## wurtzite GaP
DFT (PBEsol) results
elastic stiffness constant C33: 188.8 GPa
elastic stiffness constant C44: 42.88 GPa

## Zr2Se3S, 2D form, under an in-plane biaxial strain of +1.5%
MACE-MPA-0 (machine-learned potential) results
energy relative to the unstrained structure: 4.282 meV/atom
average in-plane stress (tensile positive): 1.069 N/m

## PdBr2 (C2/c, #15), sheared by +3.6% between the [001] and [010] axes
PBE+D3(BJ) results
mean NN distance: 2.452 angstrom
smallest first-neighbour distance of palladium: 2.452 angstrom
longest Pd–X distance (X = first-shell neighbor): 2.457 angstrom

## Ba3ZrTi2O9 (P4mm, #99), at 10 gigapascals
DFT (PBEsol) results
effective mass of electrons: 0.60 m_0